{"compound": "Nb2Ni3Ga intermetallic", "space_group": "P6_3/mmc", "system": "(10-10) surface", "method": "r²SCAN", "surface energy γ [J/m2]": 2.4}
{"compound": "Zr8N5", "space_group": "C2/m", "method": "r²SCAN", "mean atomic volume [Å³ per atom]": 15}
{"compound": "ZrGe16Si15S48", "space_group": "P1", "method": "r2SCAN+D4", "net magnetic moment μ [Bohr magnetons per atom]": 0.0}
{"compound": "tetraphosphorus hexasulfide (P4S6)", "space_group": "P2_1/m", "method": "derived from HSE06, and from the study of self-trapping (r2SCAN+rVV10, with the carrier's self-interaction removed), with any spin-orbit correction", "calculated band gap (including any spin-orbit correction) minus the self-trapped hole level depth [eV]": 2.28}